Computed values

r²SCAN+rVV10//rev-vdW-DF2 predicts that the elementary step HfI* → Hf* + I* on Hf/N-terminated HfN(100) (remark: the same calculation in rev-vdW-DF2 missed its lab check) has an activation barrier from the adsorbed reactant of 0.49 eV.
transition-state theory on RPBE//r²SCAN+rVV10 gives the reaction AlMe2* → AlMe* + Me* (further dissociation; following AlMe3 → AlMe2* + Me*; the grafted Al is bonded to two O and one Zn of the surface) on clean (10-10) facet of wurtzite-phase ZnO (periodic surface cell, 1.34 nm²) (remark: not checked against measurements) a log10 of the rate constant of crossing the barrier in s⁻¹ (100 °C) of 11.4 and a log10 of the rate constant of crossing the barrier in s⁻¹ (200 °C) of 12.0.
r²SCAN on r²SCAN+rVV10 geometries gives a free-standing (111) film of 6 cation layers cut from polar orthorhombic (Pca21) HfO2 (polar axis c, with 1 × (OH⁻ added on the positive face and H⁺ added on the negative face), doped with 2 Gd for Hf and 1 O vacancy per 45 Å² cell, dopants in the outermost cation layer at the polarization's negative face) (remark: the same calculation in r2SCAN+rVV10 missed its lab check; includes a lasting rearrangement of the host; the doped film is only metastable with the dopants in the middle) a segregation energy from the film's middle (negative if favorable) of -0.811 eV per Gd.
r²SCAN+rVV10 predicts that the band of the Si-O stretch of O bonded to Hf and Si (mixed with the rock of CH3 bonded to C; one mode per cell) at the reacting site after the step O-HfCl3* + iPrOH → O-HfCl2(OiPr)* + HCl (earlier: HfCl4 binds at O-H and loses Cl as HCl) on SiO2(101) (α-cristobalite, 4.9 single silanols/nm²) (supercell cross-section 1.6 nm²) (remark: such values missed their lab check in r2SCAN+rVV10; the product may have lower forms) has a harmonic wavenumber of 1055 cm-1.